Q: What does r2SCAN+rVV10 give for rhombohedral HoH<sub>2</sub>Cl (R-3m)?
A: The volume is 14.0 Å³ per atom.

Q: What does r²SCAN give for trigonal Zn<sub>2</sub>Rh<sub>3</sub>Er (P-3m1)?
A: The bulk modulus is 162 GPa.

Task: estimate the r²SCAN result for hexagonal PbAgLu (P-62m).
Answer: formation energy -0.36 eV per atom

Task: estimate the r²SCAN result for trigonal Al<sub>2</sub>Co<sub>3</sub>Sc (P-3m1).
Answer: largest atomic moment 0.76 μB, magnetisation 0.00 T, size of the spin polarisation at Fermi level 0.00 % and lead of parallel spins over the best other order -11 meV per magnetic atom

Task: estimate the r²SCAN result for rhombohedral MnMgLa<sub>2</sub>O<sub>6</sub> (R-3).
Answer: formation energy -3.19 eV per atom

Q: What does HSE06 fit to orders, Monte Carlo give for monoclinic nickel tungstate (transition: Néel)?
A: The Néel temperature by the fit to orders in HSE06 is 32 K.
When NiWO4 (P2/c) is measured, the Néel temperature is 67 K (wolframite).

Q: What does r²SCAN give for B82-AlZr<sub>2</sub>?
A: The density is 5.64 g/cm³, the energy above competing phases is 11 meV/atom, the cohesive energy is 5.38 eV/atom and the states at Fermi level is 0.84 per eV per atom.
Measurements on AlZr2 (phase not stated) find a density of 5.654 g/cm³ (X-ray density).

Task: estimate the HSE result for Ra3Sc2O6 (I4/mmm).
Answer: computed least direct gap 3.26 eV and computed band gap with spin-orbit coupling 3.27 eV